Simulation summary

Eu2Co2In (#127) was studied in PBE+U, where its V/N equals 23 A^3/atom. KNaZn2F6 (#225) (+1.5% [001] uniaxial strain) was studied in PW91, where its V/N equals 14 A^3/atom. TiMoRe2 (#225) was studied in GGA-PBEsol, where its V/N equals 15 A^3/atom. Within PBE+U, Cs2Cu3FeO4 (#72) is found to have a V/N of 17 A^3/atom. Within SevenNet-l3i5 (machine-learned potential), FeAs4 (#15) (+4.5% biaxial strain parallel to (100)) is found to have a V/N of 19 A^3/atom. Within GGA-PBEsol, Hf3W3C5 (Cm) is found to have a V/N of 12 A^3/atom. Y2ScAlN4 (I4/mmm) was studied in GGA-PBE, where its V/N equals 13 A^3/atom. Within GGA-PBE, NdNi8SiP4 (#59) is found to have a V/N of 13 A^3/atom. Ga2AlP2As (#156) was studied in GGA-PBE, where its V/N equals 22 A^3/atom. Within GGA-PBEsol, PbGe2 (#156) is found to have a V/N of 28 A^3/atom. Within r2SCAN+rVV10, tantalum diarsenide (#139) is found to have a V/N of 17 A^3/atom. WMoN2 (P3m1) (-3% biaxial strain in the (0001) plane) was studied in GGA-PBE, where its V/N equals 10 A^3/atom.